DFT results

At the HSE06//r²SCAN+rVV10 level, the reaction HCl(g) → Cl(surface) + 1/2 H2(g) on initially bare 4H-SiC(11-20) after adsorption of 18.6 Cl per nm² (periodic surface cell, 1.07 nm² in area) (remark: r2SCAN+rVV10 missed its lab check on metals; a rebuilt layer, which a real surface needn't reach) shows an average reaction energy from zero to this coverage of -0.35 eV.